First-principles data

[r2SCAN+rVV10] 2H-SiC: electron effective mass m* = 0.35 m₀ [observed: SiC (phase not stated): electron mass = 0.6 m_e]
[DFT (r2SCAN)] MoRu6Ga5 (space group Cmmm): E_form = -0.34 eV per atom
[hybrid DFT (HSE06)] cubic ordered Ga₀.₈₇₅Al₀.₁₂₅Sb (space group F4̄3m): calculated VBM–CBM gap = 0.93 eV
[hybrid DFT (HSE06)] rhombohedral Pb₃Bi₂Te₆ (space group R3̄m): calculated minimum direct band gap = 1.00 eV
[DFT (r2SCAN)] hexagonal ZnWN₂ (space group P6₃/mmc): mean atomic volume = 9.8 Å³ per atom
[RPBE] tetragonal Mg₂FeIr₅B₂(110) surface (space group P4/mbm): hydrogen adsorption energy calculated with the RPBE functional = -0.76 eV, sulfur adsorption energy calculated with the RPBE functional = -1.747 eV, RPBE adsorption energy difference E_ads(H) − E_ads(S) = 0.99 eV
[DFT (r2SCAN)] HfZr3C2 (space group P-3m1), (0001) surface: electron work function = 3.85 eV
[DFT (r2SCAN)] orthorhombic La₃Si₄ (space group Immm): mean atomic volume = 24.0 Å³ per atom
[DFT (r2SCAN)] Ta3Sn (space group Pm-3n), (100) surface: electron work function = 4.03 eV
[the study of adsorption in HSE06 (starting from r2SCAN's structures)] CaTm2Se4 (space group P2/m), (111) surface: O adsorption energy (HSE06) = 1.16 eV, S adsorption energy (HSE06) = -0.12 eV, oxygen adsorption energy minus sulfur adsorption energy with the HSE06 hybrid functional = 1.28 eV
[DFT (r2SCAN)] Sc5SeS5 (space group C2/m): mean atomic volume = 19.6 Å³ per atom
[DFT (r2SCAN)] tetragonal Pt₄Zn₃Al (space group I4/mmm): magnetization M = 0.00 μB/atom
[RPBE] Ti5ZnGa3 (space group P63/mcm), (10-10) surface: RPBE-calculated adsorption energy E_ads for OH = -2.31 eV, chlorine adsorption energy calculated with the RPBE functional = -2.58 eV, DFT-RPBE adsorption energy of atomic chlorine minus that of OH = -0.274 eV
[r2SCAN+rVV10] tetragonal ThAsTe (space group P4/nmm): E_form = -1.37 eV per atom
[DFT (r2SCAN)] HfTi3N (space group C2/m), (001) surface: surface energy per unit area = 1.93 J/m2
[r2SCAN0] Rb16Hg7ZnF32 (space group Pmmm): mean atomic volume = 19.8 Å³ per atom
[DFT (r2SCAN)] monoclinic PdGe₂Si₂₁O₄₈ (space group C2): density = 2.88 g/cm³, energy relative to competing phases = 64 meV per atom, energy of cohesion = 6.17 eV per atom
[r2SCAN+rVV10] rhombohedral NpO₂F₂ (space group R3̄m) (remark: the magnetic order is undecided): magnetization M = 0.00 μB/atom
[r2SCAN+rVV10] trigonal BaCu₂SnS₄ (space group P3₁21): E_form = -0.97 eV per atom
[DFT (r2SCAN)] monoclinic Mn₅Ga₆ (space group C2/m): mean atomic volume = 15.0 Å³ per atom
[DD-r2SCANH with spin-orbit coupling] orthorhombic Ba₂Sc₂O₅ (space group Ima2): calculated VBM–CBM gap = 5.11 eV
[r2SCAN+rVV10] trigonal Ca₂Ga₂Se₅ (space group P3̄m1): density = 4.39 g/cm³, energy relative to competing phases = 81 meV per atom, energy of cohesion = 4.02 eV per atom
[DFT (r2SCAN)] Nb2Si (space group I4/mcm): mean atomic volume = 16.3 Å³ per atom
[the study of adsorption in HSE06+D4 (starting from r2SCAN+rVV10's structures)] SrGaAlTe4 (space group P4/nbm), (101) surface, slab: large: HSE06-D4 E_ad of H = 0.44 eV